Calculated properties

r2SCAN run on monoclinic Ge₂P₃N (P2₁) (remark: doubtful: the cell and its end members may not have kept one structure) finished: mixing energy relative to GeN₂ and GeP₂ in the Pa3̄ structure = 83.13 meV/atom